- CaLaBiTe (R3m): r2SCAN+rVV10 shifted to the HSE06 gap refractive index extrapolated to infinite wavelength 3.20, ε∞ 10.3, index of refraction n for 589 nm light 3.86, optical birefringence (λ → ∞) 0.095, birefringence at 589 nm 0.156, photon energy hν at the 1 per micron onset of direct absorption 1.38 eV
- AgGa2AsSe2 (I-4m2): r2SCAN+rVV10 electron band mass 0.08 m_0
- gadolinium cobalt phosphide (GdCo5P3) (Pnma): r2SCAN Fermi-level DOS projected onto Gd 5d orbitals (per eV per Gd atom) 0.28, Fermi-level DOS projected onto Gd 4f orbitals (per eV per Gd atom) 0.026, Fermi-level DOS projected onto Co 3d orbitals (per eV per Co atom) 0.50, Fermi-level DOS projected onto P 3p orbitals (per eV per P atom) 0.13
- Y2MnO4(AsO4) (I-4m2): HSE06 calculated minimum vertical gap between the valence and conduction bands 3.31 eV
- Rh4Ir2Pt3 (C2/m): r2SCAN average interband contribution to Im(ε) in the 800–2500 nm range 77
- Nb3WMo6 (P21/m): r2SCAN number of electrons in occupied 4d states per Nb atom 4.2, centroid of the occupied Nb 4d PDOS (EF = 0) -2.33 eV, number of electrons in occupied 5d states per W atom 4.8, centroid of the occupied W 5d PDOS (EF = 0) -2.79 eV, number of electrons in occupied 4d states per Mo atom 5.2, centroid of the occupied Mo 4d PDOS (EF = 0) -2.44 eV
- Fe2Ni2Cu intermetallic (C2/m): r2SCAN mean atomic volume 11.3 A^3/atom
- CrRuIr6 intermetallic (P4/mmm): r2SCAN DOS(EF) 0.72 per eV per atom
- NaHgAuSe2 (Pccm): r2SCAN+rVV10 energy offset between the first and second valence bands 0.00 eV
- titanium iridium nitride (Ti2IrN) (R-3m): r2SCAN CIELAB lightness L* 81, CIELAB a* 3, yellowness (b*) 2, chroma (C*ab) 3
- CsAl(NH2)4 (P4/n): r2SCAN+rVV10 K/G 1.64, speed of sound (longitudinal) 3.70 km s⁻¹, transverse sound velocity 2.14 km s⁻¹, average acoustic velocity 2.38 km s⁻¹, θD 327 K, κph,min 0.95 W/(m·K)
- tantalum nickel selenide (Ta2NiSe7) (C2/m): r2SCAN+rVV10 main component Vzz of the EFG tensor at Ni -5.67 ×10²¹ V/m², asymmetry parameter of the electric field gradient at Ni 0.29, Ni quadrupolar coupling constant CQ (absolute value) 22.2 MHz, maximum nickel nuclear quadrupole resonance (NQR) frequency 11.3 MHz
- tin tantalum selenide (SnTa3Se6) (P6_3/mcm): r2SCAN mean atomic volume 23.9 A^3/atom
- magnesium titanium vanadium oxide (MgTi3V5O16) (P1): r2SCAN+U mean atomic volume 11.0 A^3/atom
- potassium chromium sulfide (K3CrS3) (C2/m): HSE06 calculated minimum vertical gap between the valence and conduction bands 1.19 eV
- La3Cu3Al intermetallic (Cmcm): r2SCAN DOS(EF) 0.83 per eV per atom
- cesium mercury chloride (Cs2HgCl) (Cmcm): r2SCAN+rVV10 mean atomic volume 45.0 A^3/atom
- lanthanum gallium silicide (La6Ga2Si) (Immm): r2SCAN nearest-neighbour spacing d(Ga–Ga) 2.55 Å, minimum La–Ga interatomic distance 3.11 Å, minimum La–Si interatomic distance 3.16 Å
- Ba3Sr12La intermetallic (P4/mmm): r2SCAN density 2.92 g cm⁻³
- FePt5Ga2 intermetallic (Cmmm): r2SCAN number of electrons in occupied 4p states per Ga atom 2.2, centroid of the occupied Ga 4p PDOS (EF = 0) -4.97 eV
- Ag2ZnI4 (Pmn21): r2SCAN+rVV10 stiffness coefficient c44 5.9 GPa, stiffness coefficient c55 5.7 GPa, stiffness coefficient c66 5.2 GPa
- platinum gallium germanide (Pt2GaGe) (P2_1/m): r2SCAN main component Vzz of the EFG tensor at Ga -4.26 ×10²¹ V/m², asymmetry parameter of the electric field gradient at Ga 0.83, Ga quadrupolar coupling constant CQ (absolute value) 17.6 MHz, maximum gallium nuclear quadrupole resonance (NQR) frequency 9.77 MHz, main component Vzz of the EFG tensor at Ge -7.48 ×10²¹ V/m², asymmetry parameter of the electric field gradient at Ge 0.76
- ZnNiCoO(PO4)2 (Pnma): r2SCAN+U average QTAIM atomic volume of Zn 10.6 Å3, average QTAIM atomic volume of Ni 8.5 Å3, average QTAIM atomic volume of Co 7.1 Å3, average QTAIM atomic volume of P 2.8 Å3, average QTAIM atomic volume of O 14.0 Å3
- Na2MgPo2 (Ibam): r2SCAN+rVV10 shifted to the HSE06 gap refractive index extrapolated to infinite wavelength 2.46, ε∞ 6.04, index of refraction n for 589 nm light 2.81, optical birefringence (λ → ∞) 0.042, birefringence at 589 nm 0.046, photon energy hν at the 1 per micron onset of direct absorption 1.92 eV
- CaGa2Br8 (C2/m): r2SCAN+rVV10 energy offset between the first and second valence bands 0.01 eV
- C7H6BrN3O (P-1): r2SCAN+rVV10 incompressibility 16 GPa
- C7H3N4I (P2_1): r2SCAN+rVV10 energy offset between the first and second valence bands 0.22 eV
- Zr3Co intermetallic (I-42m): r2SCAN Fermi-level DOS projected onto Zr 4d orbitals (per eV per Zr atom) 1.00, Fermi-level DOS projected onto Co 3d orbitals (per eV per Co atom) 0.66
- C26H16N4O4 (P-1): r2SCAN+rVV10 mean atomic volume 9.2 A^3/atom
- NiPt2Te6 (C2/m): r2SCAN+rVV10 formation energy per atom -0.33 eV atom⁻¹
- sodium platinum rhodium selenide (Na2PtRh2Se6) (C2/m): r2SCAN mean atomic volume 22.4 A^3/atom
- Ba3RhAu intermetallic (P2_1/m): r2SCAN bandgap calculated with spin–orbit coupling (SOC) 0.00 eV